DFT results

HfO$_{8}$TiZr$_{2}$ in Pm, neutral V$_{\mathrm{O}}$ (site 4 of 8), 24-atom host supercell, chemical potentials taken from the elemental phases; GGA-PBE; formation energy 5.5 eV
CaMgGe in F-43m; GGA-PBE; elastic constant C44 23.12 GPa; Poisson's ratio (Hill average) 0.219; longitudinal speed of sound in a polycrystal 5.213 km/s; transverse speed of sound in a polycrystal 3.126 km/s; elastic Debye temperature 347.0 K
InAs, (110) film, about 11 Å thick, with Sb for the outermost As; LDA; ionization energy 4.7 eV
ordered Ga$_{0.5}$Al$_{0.5}$P in P-4m2, neutral H$_{\mathrm{i}}$, cell size N$_{atoms}$ = 32; GGA-PBEsol; largest shift of a host atom 0.874 Å
Au, neutral V$_{\mathrm{Au}}$, cell size N$_{atoms}$ = 27; GGA-PBE (remark: doubtful); density of states within about 0.4 eV of the Fermi level 0.335 states/eV per atom
K2AlBZrO6 in R3m; GGA-PBE; shear modulus (Hill average) 24.65 GPa; Young's modulus (Hill average) 64.90 GPa; highest zone-centre vibration of the computed cell 1091 cm⁻¹; Poisson's ratio (Hill average) 0.317
BaAg2S2 in P-3m1, (11-20) surface, 4.3 Å film; GGA-PBEsol; surface energy 0.4 J/m2
Cs₄HFI₂ in Cmmm, O replacing F (O_F), substitution level 1/4; GGA-PBE; lattice constant a 12.44 Å; lattice constant b 13.04 Å; lattice constant c 4.334 Å; mean distance from the doped site to its 4 nearest neighbours 3.034 Å; change in volume per atom 0.504 %